First-principles data

An O atom (bonded to 2 In, 1 Ga and 1 Zn; 3.13 Å from the defect) at an O vacancy (charge +2; the missing O was bonded to 2 In and 1 Ga; nearest metals Ga at 2.4 Å, In at 2.5 Å, In at 2.5 Å, Ga at 3.0 Å and Zn at 3.1 Å) in amorphous form of InGaZnO4 was studied in r2SCAN (remark: not checked against measurements; a learned potential made the glass; without the cell's charged background, about 0.2 eV higher per unit of positive charge; with the core hole its sign may differ), where its initial-state O 1s binding-energy shift (relative to its element's mean in the defect-free film) equals -0.07 eV and its initial-state O 1s binding-energy shift (relative to the same atom without the defect) equals 0.26 eV.